Calculated properties

PET-MAD-S 1.6 (machine-learned potential) predicts that CaH2 (space group Fm-3m) (+1% biaxial strain in the (001) plane, other dimensions held) has a strain energy of 0.789 meV/atom and an average in-plane stress (tensile positive) of 0.985 GPa. DD-PBE0 gives C2HgN2O2 (space group C2/m) a theoretical energy gap of 4.85 eV. GGA-PBEsol gives CsIBr$_{6}$ (space group P-1, triclinic) (remark: doubtful) a direction-averaged hole mass m$_{h}$ (harmonic mean) of 1.249 m₀. r2SCAN+SOC predicts that the Sr-Au-Bi compound SrAuBi (space group P-6m2, hexagonal) has a mean density of states in a window of roughly ±0.2 eV centred on E$_{F}$ of 0.197 states/eV per atom and a mean Fermi velocity ⟨v$_{F}$⟩ of 3.054 10⁵ m/s. r²SCAN predicts that Sr$_{4}$Li$_{3}$AgTe$_{4}$F$_{4}$ (space group I-42m, tetragonal) (-2% axial strain in the [110] direction) has an average electron effective mass of 0.34 m₀. WC gives RuMoTa4C2N4 (space group Cm) (+1.5% biaxial strain in the (001) plane) (remark: doubtful: the cells may differ in a second way, such as a distortion that only some of them made, so their differences needn't come from the stated change) a mean density of states in a window of roughly ±0.4 eV centred on E$_{F}$ of 0.446 states/eV per atom. r²SCAN gives Sn$_{2}$Cd$_{3}$S$_{3}$Se$_{2}$ (space group Imm2, orthorhombic) a ΔE$_{f}$ of -0.47 eV/atom. PET-MAD-S 1.6 (machine-learned potential) predicts that Hg$_{2}$ZnSTe$_{2}$ (space group I-4m2, tetragonal) has a V/N of 29.8 Å³/atom. r²SCAN gives the Fe-Ni-Cu compound FeNiCu$_{2}$ (space group I-4m2, tetragonal) a ΔE$_{f}$ of 0.06 eV/atom. MACE-MPA-0 (machine-learned potential) predicts that the calcium cobalt fluoride CaCoF$_{5}$ (space group C2/m, monoclinic) (biaxially strained by -1% in the (001) plane) has a strain energy of 1.582 meV/atom and an average in-plane stress (tensile positive) of -1.685 GPa. r²SCAN predicts that PdSiS (space group Pca21) has a compression modulus of 126 GPa. GGA-PBEsol predicts that the Rh-Co compound RhCo$_{4}$ (space group I4/m, tetragonal) has an a of 5.618 angstrom, a c-axis length of 3.548 angstrom, a mass density of 10.04 g/cm^3 and a mean nearest-neighbor separation of 2.455 angstrom. rVV10 gives body-centered cubic argon a V/N of 35.0 Å³/atom. HSE predicts that InGa$_{2}$BSb$_{4}$ (space group R3m, rhombohedral) (at 4 gigapascals) has a V/N of 25.9 Å³/atom. TASK predicts that CdHg3S4 (space group P-43m) (on the lattice of MgHg3S4) has a direction-averaged hole mass m$_{h}$ (harmonic mean) of 0.254 m₀. When unstrained MgGeO3 (phase not stated) is measured, the refractive index is 1.741 (at 589 nm, least principal value). GGA-PBEsol predicts that post-perovskite MgGeO3 (space group Cmcm) (+2% biaxial strain in the (100) plane) has a strong-absorption onset (α = 10 μm⁻¹) of 4.227 eV, a reflectivity R(λ = 589 nm) of 12.69 %, an index of refraction at 589 nm of 2.106, an Im(ñ) at 589 nm of 0.000, an index of refraction at 193 nm of 2.342 and an Im(ñ) at 193 nm of 0.462.